Computed values

compound  space group  case  theory  remark  result
fluorinated α-Al2O3(0001) (5.1 nm⁻² terminal F, 5.1 nm⁻² bridging F) with adsorbed CF2  -  molecularly adsorbed at 0.73 per nm²  ωB97M-V//r²SCAN+rVV10  not checked against measurements  adsorption energy (negative if bound) -0.93 eV
PH3 adsorbed on the (10-10) face of β-Si3N4 carrying 4.5 × 10¹⁴ cm⁻² NH2 and 4.5 × 10¹⁴ cm⁻² NH  -  molecularly adsorbed at 0.76 per nm²  ωB97M-V//r²SCAN+rVV10  not checked against measurements  adsorption energy (negative if bound) -0.34 eV
GaP  -  S dopant on a P site paired with a Ga monovacancy (S_P–V_Ga), charge state 0, S = 1, approximately C_3v symmetry  r²SCAN on HSE06 geometries  -  net spin on all the Ga atoms 0.15 electrons; net spin on all the P atoms 1.84 electrons; net spin on all the S atoms 0.01 electrons
bare Ni(111)  -  etch step CF4(g) → CF3 (on 1 Ni) + F (on 3 Ni) (CF4 breaking its C-F bond), 0.83 nm² cell  RPBE//r²SCAN+rVV10  not checked against measurements  adsorption energy before reaction (negative if bound) 0.17 eV; reaction energy (from the separated reactants to the product) 0.61 eV
amorphous In-Zn oxide (In:Zn = 1:3)  -  O atom (of a hydroxyl; neighbours Zn at 2.12 Å (which has 4 O), In at 2.21 Å (6 O), In at 2.27 Å (4 O); H at 0.969 Å; 0.97 Å from the defect) at an O vacancy holding two H (charge +2; as one H on metal and a hydroxyl; the missing O was bonded to 1 In and 3 Zn; nearest metals In at 1.9 Å, Zn at 2.2 Å, Zn at 2.2 Å, Zn at 2.3 Å and In at 3.3 Å)  r²SCAN  such values missed their lab check; a learned potential made the glass  quadrupole coupling C_Q of ¹⁷O -6.29 MHz; field-gradient asymmetry η 0.08
protolytic elimination of HI from Ti(CH3O)I3 + CH3OH to form Ti(CH3O)2I2 in the gas phase  -  -  PW6B95-D3(BJ)//ωB97X-D3(BJ)  the same calculation in ωB97M-V missed its lab check on transition metals' reaction enthalpies  reaction enthalpy at 298 K -5.9 kJ/mol
gas-phase dissociative electron attachment e⁻ + CoCp(NMe3) → Co(NMe3) + Cp⁻  -  -  PBE0-D3(BJ)//ωB97X-D3(BJ)  not checked against measurements  thermochemical threshold energy at 0 K 1.64 eV
polar Pca2₁ phase of Hf0.5Zr0.5O2 with 6.25 cat.% Ca and 12.5 cat.% Ta  -  stress-free, one Hf13Zr13Ta4Ca2O64 SQS, monodomain, 1 = long axis, 3 = polarization direction with fluorite as the nonpolar reference  HSE06  not checked against measurements  piezoelectric constant e33 -1.61 C/m²; piezoelectric constant e31 -2.34 C/m²; piezoelectric constant e32 -1.67 C/m²; piezoelectric constant e15 -0.29 C/m²; piezoelectric constant e24 0.70 C/m²
reaction of HF with Y(OH)F(H2O)–OY(OH)2(H2O) (model compound for Y2O3) that cleaves the Y–O linkage in aqueous solution  -  1 M etchant, 3 more waters treated explicitly, bond from the metal to the incoming group forms first  LC-ωPBE-D3(BJ)/SMD//B3LYP-D4  this method missed its lab check; includes the metal's uptake of water; the metal may hold too few waters; forms with a further bridge, which can be much lower, were left out  Gibbs energy of the first transition state relative to the separated reactants (Y-F forms, 25 °C) -83.9 kJ/mol; Gibbs energy of the intermediate relative to the separated reactants (with the bond whole and a new group other than water on the metal, 25 °C) -124.0 kJ/mol; Gibbs energy of the second transition state relative to the separated reactants (Y-O breaks, 25 °C) -94.1 kJ/mol; Gibbs energy of the product complex relative to the separated reactants (25 °C) -99.8 kJ/mol
reaction Si3H8* → SiH3SiHSiH3* + H* on Si-terminated C54-TiSi2(111) precovered with 3.9 (Cp) per nm²  -  periodic surface cell of 1.82 square nanometres  r²SCAN+rVV10//rev-vdW-DF2  the same calculation in rev-vdW-DF2 missed its lab check on clean surfaces' barriers; the layer has a lower arrangement that the search missed; the surface itself rearranges; the layer rearranges into a higher form than its reference, and a lower one may exist; the barrier may be too low, as DFT didn't follow the whole path  energy of the transition state relative to the gas-phase reactant 1.73 eV
amorphous ternary oxide containing indium and gallium in a mole ratio of 1 to 2  -  O atom (of a hydroxyl; neighbours Ga at 1.96 Å (which has 5 O), In at 2.23 Å (6 O); H at 0.971 Å; 0.97 Å from the defect) at interstitial H (charge +1; as a hydroxyl; nearest metals Ga at 2.5 Å, Ga at 2.7 Å, Ga at 2.7 Å, In at 2.7 Å and Ga at 3.3 Å)  HSE06 ΔSCF on r²SCAN geometries  a learned potential made the glass; without the cell's charged background, about 0.2 eV higher per unit of positive charge  core-level O 1s binding-energy shift (relative to its element's mean in the defect-free film) 1.25 eV
m-HfO2  -  W interstitial (W_i), net magnetization 1 μB (q = -1), 0 μB (q = -2)  DD-r²SCAN  -  mass-weighted displacement ΔQ between the charge states (-1/-2) 6.05 amu^½ Å; largest displacement of an atom between the charge states (-1/-2) 0.34 Å
zinc-blende GaAs  F-43m  Rh on Ga's site, charge +2, atom: Ga with 4 As at 2.44 to 2.52 Å, 4.0 Å from the defect  r²SCAN ΔSCF  such values missed their lab check, which had only other elements; one k-point can split like atoms by about 0.3 eV  core-level Ga 2p binding-energy shift (relative to the perfect crystal) 0.34 eV; initial-state part of the Ga 2p shift (relative to the perfect crystal) 0.40 eV; final-state (screening) part of the Ga 2p shift (relative to the perfect crystal) -0.06 eV
diamond cubic Si  Fd-3m  Au on Si's site next to S on Si's site, charge +1, spin 1, about C3v symmetry, nucleus: Si with 3 Si at 2.33 to 2.34 Å and 1 Au at 2.40 Å, 2.4 Å from the atom with the most spin, mean of 3 alike  PBEsol on HSE06 geometries  the ground state is unsure  net spin on the atom (in its Voronoi cell) 0.210 electrons
Ga substituted for one N atom 2.1 Å below the TiN(100) surface  -  -  RPBE on rescaled rev-vdW-DF2 geometries  the same calculation in rev-vdW-DF2 missed its lab check on pure metals; run without spin, though it may be magnetic  substitution energy (Ga taken from gaseous GaH3 minus 3/2 H2, N returned to gaseous NH3 minus 3/2 H2) 4.62 eV; segregation energy (from the like site 4.3 Å deep, negative if this site is favored) -0.24 eV
O_i near the Al2O3/Al0.25Ga0.75N(0001) interface  -  0.5 Å into the Al0.25Ga0.75N from interface 1, the Ga face, (0001), of Al0.25Ga0.75N against Al2O3, bonded to 1 Al + 3 Ga at charge +2, bonded to 1 Al + 2 Ga at charge -2  TASK  one site in one model; a metastable level in HSE06; includes a wider rearrangement of the stack; the defect moves or rebonds away from this site; its depth differs with its charge; the same calculation in HSE06 missed its lab check  transition level above valence band of Al0.25Ga0.75N (-1/-2) 2.39 eV
amorphous 1:3:6 indium-gallium-zinc oxide  -  Ga atom (bonded to 4 O; 2.75 Å from the defect) at interstitial H (charge +1; as a hydroxyl; nearest metals Zn at 2.3 Å, Zn at 2.4 Å, Zn at 2.5 Å, Ga at 2.8 Å and Zn at 2.8 Å)  r²SCAN  such values missed their lab check; a learned potential made the glass  quadrupole coupling C_Q of ⁷¹Ga 20.5 MHz; field-gradient asymmetry η 0.73
HfF4(100) with one added HfF4 unit  -  reaction Hf* + 4 F* + 4 HCOOH(g) → Hf(HCOO)4(g) + 4 HF(g) at the added Hf atom (originally bonded to 6 F), in-plane supercell area: 1.52 nm2  HSE06-D3(BJ)//r²SCAN+rVV10  r2SCAN+rVV10 missed its lab check on which materials etch  overall reaction energy per atom removed 2.43 eV
reaction NiCp(NO)* → Ni(cyclo[CCHCHCHCH])(NO)* + H* on Si-terminated NiSi2(111) precovered with 5.2 I per nm²  -  periodic surface cell of 1.15 square nanometres  harmonic transition-state theory on r²SCAN+rVV10//rev-vdW-DF2  the same calculation in rev-vdW-DF2 missed its lab check on clean surfaces' barriers; may be too fast, as any rise to the separated fragments isn't counted  log10 of the reaction probability per collision from the gas (300 °C, if the layer doesn't block it) -6.7
intermediate, Si-N cleavage in Si(OH)3-NHSi(NH2)3 by H3PO4 (aq), SiN_x cluster model  -  3 further explicit waters, etchant at 1 mol/L, associative path; at this point: adduct  B3LYP-D4/C-PCM  -  Si-N distance (bond to the leaving group) 2.096 Å
amorphous 2:1:2 indium-gallium-zinc oxide  -  O atom (bonded to 1 In and 2 Zn; 3.78 Å from the defect) at an O vacancy holding one H (charge -1; as H on metal; the missing O was bonded to 1 In, 1 Ga and 1 Zn; nearest metals Ga at 1.8 Å, Zn at 1.9 Å, Zn at 2.5 Å, In at 2.7 Å and Ga at 3.6 Å)  HSE06 on r²SCAN geometries  such values missed their lab check; a learned potential made the glass; it may ionize in a larger cell; metals trap two of the electrons, and in HSE06 such forms are almost never as stable as charge +1  quadrupole coupling C_Q of ¹⁷O 5.66 MHz
Si vacancy near the interface of nitrided SiO2 on the polar faces of 4H-SiC  -  6.4 Å into the 4H-SiC from interface 2, the C face, (000-1), of 4H-SiC against nitrided SiO2, at a site bonded to 4 C  r²SCAN  one site in one model; the defect moves or rebonds away from this site; the same calculation in HSE06 missed its lab check  transition level above valence band of 4H-SiC (+2/+1) 0.95 eV; transition level above valence band of 4H-SiC (+1/0) 1.65 eV; transition level above valence band of 4H-SiC (0/-1) 1.17 eV
HfZrO4  P2_1, monoclinic  Ag dopant on a Zr site (Ag_Zr), ordered phase of the alloy  r²SCAN with HSE06 band edges  less sure for a partly filled d or f shell; the host's gap may be too narrow  transition level above valence band (-2/-3) 2.94 eV; transition level below conduction band (-2/-3) 2.76 eV
bare anatase TiO2(101)  -  N atom (bonded to 2 H and N, and to Ti of the surface) of intact adsorbed N2H4, coverage 0.86 per nm²  HSE06 ΔSCF on r²SCAN+rVV10 geometries  not checked against measurements  core-level N 1s binding-energy shift (relative to N bonded to 2 H and N in gaseous N2H4) 0.29 eV
amorphous In-Zn oxide (In:Zn = 5:1)  -  O atom (bonded to 4 In; 2.10 Å from the defect) at an O vacancy (charge +2; the missing O was bonded to 4 In; nearest metals In at 2.3 Å, In at 2.7 Å, In at 2.7 Å, In at 2.8 Å and In at 3.4 Å)  HSE06 on r²SCAN geometries  such values missed their lab check; a learned potential made the glass  quadrupole coupling C_Q of ¹⁷O 2.73 MHz
gas-phase ion-pair formation e⁻ + Co(CO)2(NO)(SMe2) → Co(CO)2(NO)⁻ + Me2S⁺ + e⁻  -  -  PBE0-D3(BJ)//ωB97X-D3(BJ)  not checked against measurements  thermochemical threshold energy at 0 K 7.84 eV
bilayer of GaSe-type GaInSe2 (Se-In-Ga-Se from the bottom) on GaSe-type GaInSe2 (Se-Ga-In-Se from the bottom) with its upper layer shifted 5/12 of the cell's long diagonal from AbbA AbbA stacking  -  sites lettered from the bottom, anions in capitals, AbbA BccB is at 1/3  r²SCAN+rVV10  not checked against measurements  energy relative to AbbA BccB stacking 8.32 meV per unit cell; interlayer spacing between the facing atomic planes 3.260 Å; electrostatic potential step (vacuum above minus below) -2.7 mV
reaction MoHCp(CO)3* → MoCp(CO)3* + H* on Mo(110) precovered with 11.4 O per nm²  -  periodic surface cell of 1.75 square nanometres  harmonic transition-state theory on r²SCAN+rVV10//rev-vdW-DF2  the same calculation in rev-vdW-DF2 missed its lab check on clean surfaces' barriers; the layer has a lower arrangement that the search missed; may be too fast, as any rise to the separated fragments isn't counted  log10 of the reaction probability per collision from the gas (300 °C, if the layer doesn't block it) 0.0
amorphous 1:1:2 indium-gallium-zinc oxide  -  O atom (bonded to 1 In, 1 Ga and 2 Zn; 2.92 Å from the defect) at an O vacancy holding one H (charge -1; as H on metal; the missing O was bonded to 1 In, 1 Ga and 1 Zn; nearest metals Ga at 1.7 Å, In at 2.2 Å, Zn at 2.4 Å, Zn at 3.1 Å and Zn at 3.2 Å)  HSE06 on r²SCAN geometries  such values missed their lab check; a learned potential made the glass; it may ionize in a larger cell; metals trap two of the electrons, and in HSE06 such forms are almost never as stable as charge +1; the sign means little, as η is near 1  quadrupole coupling C_Q of ¹⁷O -3.55 MHz
polar orthorhombic (Pca21) Hf0.5Zr0.5O2 with La on 3.12% of the cation sites, Gd on 3.12% of the cation sites and compensating vacancies on 1.56% of the O sites  -  stress-free, one quasi-random Hf15Zr15LaGdO63 cell, uniform polarization reversal with the polar and spacer layers swapping roles  PBEsol  not checked against measurements  switching barrier 49.2 meV per formula unit; energy of the reversed state relative to the start, with the dopants left in place 16.5 meV per formula unit; spontaneous polarization (half the charge switched along c) 48.2 μC/cm²
Zn2SnO4 (P4122) with In on 3.12% of the Zn sites (7.7×10²⁰ cm⁻³)  -  periodic array of neutral dopants, site beside 6 O, at the undoped r2SCAN lattice, site symmetry 2, no spin-orbit coupling  LAK on r²SCAN geometries  the same calculation in HSE06 missed its lab check; another form is close in energy, and other methods may prefer it  optical effective mass along c (undoped host with as many electrons in rigid bands) 0.403 m_e; optical effective mass perpendicular to c (undoped host with as many electrons in rigid bands) 0.398 m_e
AlN  -  W dopant on an Al site (W_Al), charge +2, spin 1/2, about Cs symmetry, nucleus: W with 4 N at 1.90 to 1.96 Å, part of the defect and with the most spin  r²SCAN on HSE06 geometries  transition-metal guests' couplings missed their lab check; the orbital term is left out, and may be large; the isotropic part lacks core polarization; in a test radical the isotropic part was over 25% off the all-electron value  axial ¹⁸³W hyperfine coupling b (A∥ = a + 2b) 23.4 MHz